Q: What does r²SCAN+rVV10 give for the reaction Si2H6(g) → SiH3* + SiH3* (dissociative adsorption; SiH3 goes to the Ge atom and SiH3 to the Si atom) at neighbouring atoms of two dimers in one row (bare Si and bare Ge) on otherwise H-terminated Si(001)-(2×1) (periodic surface cell, 2.36 nm²) (remark: not checked against measurements)?
A: The ΔE$_{ads}$ before reaction (negative if bound) is -0.47 eV and the reaction energy ΔE, separated reactants → product is -2.57 eV.

Q: What does LAK + Boltzmann transport with a constant mean free path give for Nb4AlC3 in P63/mmc (r2SCAN structure) (remark: not checked against measurements)?
A: The Δρ$_{⊥}$/ρ$_{0}$ (orbital, averaged over three axes, Bλ = 100 T·nm) is 1.7 %, the Δρ$_{⊥}$/ρ$_{0}$ (orbital, averaged over three axes, Bλ = 1000 T·nm) is 45 %, the orbital contribution to the longitudinal magnetoresistance at Bλ = 100 T nm, averaged over x, y and z is 0.81 % and the orbital contribution to the longitudinal magnetoresistance at Bλ = 1000 T nm, averaged over x, y and z is 11 %.

Q: What does transition-state theory on optB88-vdW//r²SCAN+rVV10 give for the reaction [C6H5S]* + Mo(CO)6 → [C6H5S]Mo(CO)5* + CO at a full inhibitor layer of benzenethiol (bound by PhSH + OH* → C6H5S* + H2O; 2.7 per nm²) on amorphous Al$_{2}$O$_{3}$ with 7.2×10¹⁴ OH/cm² (1.11 nm² supercell, gas pressure 10 Pa) (remark: not checked against measurements; from a constrained structure, not a true saddle; one patch of a glass that a learned potential made; the slab has a lower form; with estimated vibrations)?
A: The log₁₀ of the net reaction rate per surface site (s⁻¹) at 150 °C, side reactions ignored is -4.6, the log₁₀ of the net reaction rate per surface site (s⁻¹) at 250 °C, side reactions ignored is -3.7 and the log₁₀ of the net reaction rate per surface site (s⁻¹) at 350 °C, side reactions ignored is -3.2.

Q: What does a collision-limit estimate on ωB97M-V//PBE0-D3(BJ) give for the gas-phase reaction AlHMe2 → AlHMe + Me (remark: not checked against measurements)?
A: The upper bound on log10(k∞/s⁻¹) at 200 °C is -21.3, the upper bound on log10(k∞/s⁻¹) at 300 °C is -14.4 and the upper bound on log10(k∞/s⁻¹) at 400 °C is -9.6.

Q: What does B2GP-PLYP-D3(BJ)//ωB97X-D3(BJ) give for the gas-phase dissociation 1-C6H12 → CH3CH2CH2CHCHCH2 + H (parent molecule: 1-hexene) (remark: not checked against measurements)?
A: The bond dissociation energy (BDE) at 0 K is 3.51 eV.

Task: estimate the RPBE//rev-vdW-DF2 result for the reaction AlH(CH3)Cl* → Al(CH3)Cl* + H* on Al/Ni-terminated NiAl(110) (remark: this method puts whole depositions too far uphill).
Answer: Δ$_{r}$E for separately adsorbed species -0.10 eV

Q: What does LAK + a wind-force scattering model give for the jump of one solute W atom into a neighboring Cu vacancy in Cu in Fm-3m (2.53 Å jump with fractional vector 0, 0.5, 0.5) (remark: the same calculation in r2SCAN missed its lab check)?
A: The electromigration wind-force coefficient K, Z*$_{wind}$ × ρ, with j parallel to the jump vector (negative = force in the direction of electron flow) is -952 μΩ-cm.

Task: estimate the transition-state theory on HSE06-D3(BJ)//r²SCAN+rVV10 result for the reaction O-H* + BCl3 → O-BCl2* + HCl on amorphous HfO$_{2}$ with 6.7×10¹⁴ OH/cm² (1.19 nm² supercell, gas pressure 10 Pa) (remark: r2SCAN+rVV10 missed its lab check on sticking probabilities; includes a surface proton's move; one patch of a glass that a learned potential made; the products lie above the transition state; the saddle covers only an earlier part of the step; with estimated vibrations).
Answer: E$_{a}$(from adsorbed state, 250 °C) in the Arrhenius rate law 0.37 eV and log10 of the surface reaction rate constant relative to the adsorbed state, k in s⁻¹, T = 250 °C 9.6

Task: estimate the r²SCAN with semicore states result for an In atom (bonded to 5 O at 2.07 to 2.33 Å) (the lower in coupling of 2 such) in amorphous InGaZnO$_{4}$ quenched at 270 K/ps (defect-free, melt-quenched sample 4) (remark: such values missed their lab check, which had only other elements; a learned potential made the glass).
Answer: C_Q (e²qQ/h) of ¹¹⁵In 164 MHz

Task: estimate the rev-vdW-DF2 result for SiH$_{3}$SiH$_{2}$ adsorbed on a NiSi(111) surface terminated by nickel and silicon and already carrying 1.9 cyclopentadienyl ligands per square nanometer (cell cross-section 1.54 nm^2) (remark: this method missed its lab check on clean surfaces; the clean surface's cell may differ in width).
Answer: change in adsorption energy relative to the clean surface (positive = weaker binding) -0.07 eV

Task: estimate the scalar-relativistic LDA result for an isolated pair of neutral Cl and Co atoms (lowest electronic state found, head-on collision, by centre-of-mass energy) (remark: not checked against measurements).
Answer: distance of closest approach r$_{0}$ at E = 1000 eV 0.4772 Å and distance of closest approach r$_{0}$ at E = 3000 eV 0.321 Å

Task: estimate the transition-state theory on HSE06-D3(BJ)//r²SCAN+rVV10 result for (benzene)(1,3-cyclohexadiene)ruthenium adsorbed on a full inhibitor layer of acetic acid (bound by AcOH + NH2* → C2H3O2* + NH3; 4.3 per nm²) on a-Si$_{3}$N$_{4}$ surface bearing 4.3 NH$_{2}$ groups and 4.3 NH groups per nm² (1.16 nm² supercell, gas pressure 10 Pa) (remark: not checked against measurements; one patch of a glass that a learned potential made; the slab has a lower form; with estimated vibrations).
Answer: log10 of the fractional coverage of physisorbed or chemisorbed intact molecules in equilibrium with the gas at 250 °C, not counting reactions -6.7

Task: estimate the r²SCAN result for V_O + N near the interface of a-SiO$_{2}$ on a-InGaZnO$_{4}$ (model 2) (1.2 Å from interface 1 on the amorphous InGaZnO$_{4}$ side) (remark: one site in one model; shallow levels aren't counted).
Answer: stable charge state q at E$_{F}$ = E$_{V}$ (amorphous InGaZnO$_{4}$) 3 e and charge state of lowest formation energy at the conduction band minimum of amorphous InGaZnO$_{4}$ 0.00 e

Q: What does scalar-relativistic r²SCAN give for an isolated neutral Cr–Sr atom pair (lowest-energy state found, separate α and β spatial orbitals)?
A: The expectation value of S² at a separation of 0.25 Å is 0.00, the expectation value of S² at a separation of 0.3 Å is 0.00, the expectation value of S² at a separation of 0.35 Å is 6.00, the expectation value of S² at a separation of 0.4 Å is 6.00, the expectation value of S² at a separation of 0.45 Å is 6.01 and the expectation value of S² at a separation of 0.5 Å is 0.00.

Q: What does RPBE give for oxygen vacancy near the a-HfO$_{2}$/a-InGaZnO$_{4}$ interface (0.7 Å into the amorphous HfO2 from interface 2, total charge 0, reaction: the O vacancy + H2 → 2 H on its cations) (remark: one path at one site in one model; not checked against measurements)?
A: The energy change from the isolated neutral site and gaseous H$_{2}$ to the final state is 0.56 eV.

Q: What does optB88-vdW//rev-vdW-DF2 give for the dissociation of Al(Me-amd)Cl* into AlCl* and Me-amd* on Al/Rh-terminated RhAl(110) (Me-amd: N,N'-dimethylacetamidinate) (remark: the same calculation in rev-vdW-DF2 missed its lab check)?
A: The barrier height from the adsorbed reactant to the transition state is 0.37 eV.

Task: estimate the LC-ωPBE-D3(BJ)/SMD//B3LYP-D4 result for the aqueous cleavage of the Si-N bond of Si(SiH3)(NH2)2-NHSiH3 (a cluster model of silicon-rich nitride) by H3PO4 (microsolvated by 3 extra waters, 1 mol/L etchant, associative route) (remark: this method missed its lab check; probably overstates the barrier, as another protonated group would leave first; ωB97M-V's Si-N barriers are far below those from measured etch rates).
Answer: effective activation Gibbs energy at 25 °C (maximum rise above the lowest preceding minimum, reactants included) 61.4 kJ mol⁻¹ and lg(k/s⁻¹) per bond from Eyring theory at 25 °C and c(etchant) = 1 mol/L 2.0

Q: What does r²SCAN with HSE06 band edges give for the point defect Ni$_{\mathrm{Ge}}$ in germanium (Ge) (remark: an unsure finite-size correction; this method missed its lab check on levels)?
A: The ZPL of the conduction-band-to-defect transition (initial charge state 0) is 0.48 eV.

Q: What does r²SCAN+rVV10 give for HCl adsorbed on a free monolayer of MoSe2 (coverage 0.66 per nm², intact)?
A: The shortest Cl-H···Se hydrogen bond length, from adsorbate H to acceptor Se is 2.54 Å and the largest change in Cl–H bond distance upon adsorption is 0.011 Å.

Q: What does r²SCAN+rVV10 give for the reaction O-H* + MoCl5 → O-MoCl4* + HCl at a full inhibitor layer of methanesulfonic acid (bound by MeSO3H + OH* → CH3SO3* + H2O; 3.4 per nm²) on amorphous SiO$_{2}$ with 4.1×10¹⁴ OH/cm² (simulation cell cross-section 1.45 nm²) (remark: not checked against measurements; a higher saddle may lie on the way; one patch of a glass that a learned potential made; the slab has a lower form)?
A: The apparent activation energy relative to the separated reactants is 1.93 eV, the E$_{a}$ from the adsorbed state is 2.70 eV and the change in transition-state energy on inhibition, inhibited minus uninhibited, most favourable site on each surface is 2.34 eV.

Q: What does r²SCAN+rVV10 give for an N atom (bonded to 2 C and Si; one of 3 alike) of intact adsorbed SiH(NMe2)3 on Ir(111)-(2×2)-O (θ = 1/4, fcc sites) (surface coverage 0.98 nm⁻²) (remark: at best metastable, as a reacted form is lower)?
A: The bond distance R(N–C) is 1.45 Å, the bond distance R(N–Si) is 1.69 Å and the vertical offset Δz from the highest non-H atom of the pre-adsorption surface is 2.7 Å.

Q: What does r²SCAN give for a free-standing 1.66 nm diameter [100] nanowire of NiSi2 in Fm-3m (90 atoms per repeat, as Ni30Si60, 300 K, current along the wire) (remark: not checked against measurements; the k-mesh may miscount a channel)?
A: The ballistic conductance for a Fermi level shift of -0.2 eV is 9.13 G₀, the ballistic conductance for a Fermi level shift of -0.1 eV is 10.7 G₀, the ballistic conductance for a Fermi level shift of +0.1 eV is 10.2 G₀ and the ballistic conductance for a Fermi level shift of +0.2 eV is 10.2 G₀.

Task: estimate the r²SCAN on HSE06 geometries result for the V$_{\mathrm{Si}}$-Ge$_{\mathrm{Si}}$ complex in silicon (Si) (charge +1, spin 1/2, about Cs symmetry, nucleus: Si with 4 Si at 2.35 to 2.36 Å, 3.84 Å from the atom with the most spin) (remark: sensitive to the k-mesh; the isotropic part lacks core polarization).
Answer: A$_{iso}$(²⁹Si) -30.3 MHz and ²⁹Si anisotropic hyperfine parameter b (with A∥ = a + 2b) -4.84 MHz

Q: What does r²SCAN+rVV10 give for pentakis(dimethylamido)tantalum adsorbed on a full inhibitor layer of acetylacetone (enol) (bound by Hacac → C5H7O2* + ½ H2; 2.7 per nm²) on bare W(110) (1.48 nm² cell) (remark: not checked against measurements)?
A: The energy of molecular adsorption, with negative values meaning bound is -0.83 eV.